Calculated properties

Compound & Space group & System & Method & Remark & Result & measured \\
\hline
rhombohedral CaAgAu$_{2}$Zn$_{4}$ & R$\bar{3}$m, rhombohedral & - & r2SCAN & - & electric field gradient V$_{zz}$ at Au 8.73 ×10²¹ V/m²; Au quadrupolar asymmetry parameter η$_{Q}$ 0.00; abs(C$_{Q}$) for Au 115 MHz; maximum gold nuclear quadrupole resonance (NQR) frequency 57.7 MHz & - \\
trigonal cesium hexafluorohafnate & P$\bar{3}$m1, trigonal & point defect Nb$_\text{Hf}$ & r2SCAN with HSE06 band edges & - & (0/+1) level relative to the valence band maximum 5.81 eV; (0/+1) level's depth below the conduction band minimum 3.77 eV; (-1/0) level relative to the valence band maximum 7.78 eV; (-1/0) level's depth below the conduction band minimum 1.80 eV; (-2/-1) level relative to the valence band maximum 9.21 eV; (-2/-1) level's depth below the conduction band minimum 0.36 eV & - \\
V5WAl2 & P-4m2 & - & r2SCAN + SOC & - & magnetic anisotropy constant K -0.18 MJ/m³; magnetic anisotropy ΔE -0.12 meV per magnetic atom & - \\
gamma-InSe & R3m & - & MS2 & - & theoretical electronic band gap 1.07 eV & band gap 1.25 eV (γ, single crystal, 298 K, PL peak energy, exfoliated multilayer flake about 20 nm thick, photoluminescence) \\
AuBS2 & C2/c & - & r2SCAN+rVV10 & - & maximum boron nuclear quadrupole resonance (NQR) frequency 0.101 MHz & - \\
tetragonal CuGa$_{2}$AsSe$_{2}$ & I$\bar{4}$m2, tetragonal & - & GW (G0W0 from HSE06) & - & theoretical electronic band gap 1.18 eV & - \\
stephanite (Ag$_{5}$SbS$_{4}$) & - & r2SCAN-optimized structure & evGW0 & - & theoretical lowest direct bandgap 1.71 eV & band gap 1.6 eV (stephanite) \\
tetragonal Cr$_{2}$RhPt & I$\bar{4}$m2, tetragonal & - & r2SCAN + SOC & - & Pt orbital moment for magnetization along the a axis -0.031 Bohr magnetons & - \\
orthorhombic La$_{2}$AuInTe$_{5}$ & Cmc2$_{1}$, orthorhombic & - & r2SCAN+rVV10 & - & electric field gradient V$_{zz}$ at Au 27.0 ×10²¹ V/m²; Au quadrupolar asymmetry parameter η$_{Q}$ 0.19; abs(C$_{Q}$) for Au 357 MHz; maximum gold nuclear quadrupole resonance (NQR) frequency 180 MHz & - \\
NaGeTaO5 & C2/c & - & r2SCAN & - & 1D u$_{rms}$(Na) at 0 K 0.076 angstrom; 1D u$_{rms}$(Ge) at 0 K 0.035 angstrom; 1D u$_{rms}$(Ta) at 0 K 0.029 angstrom; 1D u$_{rms}$(O) at 0 K 0.058 angstrom & - \\
monoclinic calcium magnesium metasilicate & C2/c, monoclinic & point defect Al$_\text{Si}$ & r2SCAN with HSE06 band edges & - & (0/+1) level relative to the valence band maximum 0.18 eV & - \\
La4As2O4S5 & P1 & - & r2SCAN + SOC & - & intrinsic electrical conductivity divided by the relaxation time at 900 K 3e-05 ×10¹⁸ per Ω m s & - \\
F-43m SiC(111)B on P63/mmc K3Bi(0001) & - & - & r2SCAN+rVV10 with HSE06 band edges & this method missed its lab check & valence band lineup (SiC measured from K$_{3}$Bi) -0.38 eV & - \\
triclinic La$_{4}$Zr$_{3}$O$_{12}$ & P1, triclinic & point defect Ni$_\text{Zr}$, 1a position (0.84, 0.7, 0.46), optimal growth conditions for forming this defect & r2SCAN with HSE06 band edges & - & formation energy with the Fermi level at midgap 0.68 eV & - \\
tetragonal Sr$_{2}$Cu$_{3}$AuAl$_{4}$ & P$\bar{4}$m2, tetragonal & 197Au Mössbauer spectroscopy & r2SCAN & - & QS(Au) 0.24 mm/s; electric field gradient V$_{zz}$ at Au 2.25 ×10²¹ V/m²; Au quadrupolar asymmetry parameter η$_{Q}$ 0.00 & - \\
rhombohedral GdGaF$_{6}$ & R$\bar{3}$, rhombohedral & - & r2SCAN + SOC & - & magnetic anisotropy constant K -0.0097 MJ/m³; magnetic anisotropy ΔE -0.0073 meV per magnetic atom & - \\
PtF4 & Fdd2 & S on F's site, site 16b at 0.12 0.09 0.26 & r2SCAN with HSE06 band edges & - & zero-phonon energy for hole capture at a centre of charge -1 3.06 eV; lattice relaxation energy for hole capture by the -1 charge state 0.73 eV; ⟨ħω⟩ (h⁺ capture, initial q = -1) 38 meV; PL peak position for radiative hole capture by the -1 charge state 2.33 eV; emission FWHM at 300 K for hole capture in charge state -1 0.49 eV & - \\
Y2MgMnC & P4/mmm & - & r2SCAN + SOC & - & μ$_{orb}$ of Mn (spins ∥ c) 0.004 Bohr magnetons; Mn orbital moment for magnetization along the a axis 0.004 Bohr magnetons & - \\
hexagonal Ge$_{3}$Sb$_{2}$O$_{9}$ & P6$_{3}$/m, hexagonal & point defect Sn$_\text{Sb}$ & r2SCAN+rVV10 with HSE06 band edges & - & classical CC-diagram barrier to nonradiative electron trapping by a defect of charge 0 0.74 eV & - \\
monoclinic Sr$_{8}$Zn$_{2}$In & C2/m, monoclinic & - & r2SCAN & - & abs(C$_{Q}$) for In 32.1 MHz; maximum indium nuclear quadrupole resonance (NQR) frequency 5.30 MHz & - \\
tetragonal TaAs(001)/tetragonal VNi$_{3}$(001) junction & - & - & r2SCAN+rVV10 & the work of separation and contact potential missed their lab checks & ideal work of separation (W$_{sep}$) 3.82 J m⁻²; shortest interatomic distance across the interface 2.34 angstrom & - \\
monoclinic V$_{8}$Cr$_{2}$Ir & C2/m, monoclinic & - & r2SCAN & - & electric field gradient V$_{zz}$ at Ir 5.22 ×10²¹ V/m²; Ir quadrupolar asymmetry parameter η$_{Q}$ 0.43 & - \\
monoclinic Li$_{4}$ScOsO$_{6}$ & C2, monoclinic & - & r2SCAN & - & electric field gradient V$_{zz}$ at Os -1.76 ×10²¹ V/m²; Os quadrupolar asymmetry parameter η$_{Q}$ 0.47 & - \\
CrVO4-type iron(III) phosphate & - & - & r2SCAN + SOC & - & magnetic anisotropy constant K 0.12 MJ/m³; magnetic anisotropy ΔE 0.047 meV per magnetic atom & - \\